{"formula": "In3S", "sg": "R-3m, #166", "xc": "r²SCAN+rVV10", "mean ε2 of the transitions between bands from 800 to 2500 nm": 29.8, "mean absorption of a small sphere in water from 700 to 1350 nm [μm² per μm³]": 4.4, "mean absorption of a small sphere in water from 400 to 700 nm [μm² per μm³]": 13.1}
{"formula": "mullite-type YMn2O5", "xc": "Boltzmann equation in r²SCAN+U", "share of the lattice thermal conductivity that is tunnelling between modes at 300 K by the Boltzmann equation in r2SCAN+U [%]": 4.00, "mean width of the phonons, as a share of their frequency, at 300 K by the Boltzmann equation in r2SCAN+U [%]": 1.00}